First-principles data

Nb3Ge2 (space group P4/mbm, tetragonal), neutral Nb-site vacancy (VNb) (4-fold site), 30 atoms per supercell; HISS; electronic density of states near the Fermi level (within about 0.4 eV) 0.342 states/eV per atom